## clean m-ZrO₂(-111), surface Zr atom (bonded to 6 O, and to Cl of the adsorbate; 1.3 Å below the adsorbate-free surface's top heavy atom; one of 4 alike) beside reacted GeCl4 (split into Cl3Ge (on O and Zr) and Cl (on Zr)), θ = 0.75 nm⁻²
r2SCAN ΔSCF on r2SCAN+rVV10 geometries results
remark: its lab check passed, but had no case like this; its calibration, in a metal, may not carry over; other products may be lower; less sure for a transition metal in a compound
core-level Zr 3d5/2 binding energy (from the vacuum level of the adsorbate-free surface, calibrated to one measured line): 186.79 eV